Computed values

Crystal & Space group & Case & Method & Result & lab value \\
\hline
IrS2 & Pnma & - & HSE06 & theoretical E$_{g}$^dir 1.19 eV & optical gap = 0.9 eV (orthorhombic, polycrystal, p-type) \\
Ru$_{3}$AuAl$_{4}$(001) surface & P4/mmm, no. 123 & - & r²SCAN & surface energy γ 1.39 J/m^2 & - \\
Ti5Ge & Cmmm & (100) surface & r²SCAN & surface energy γ 1.76 J/m^2 & - \\
SbO$_{2}$(CH$_{4}$N$_{2}$)(CH$_{5}$PO$_{3}$N$_{2}$)$_{3}$(OH) & P1, no. 1 & - & HSE06+D3 & theoretical band-gap energy 5.84 eV & - \\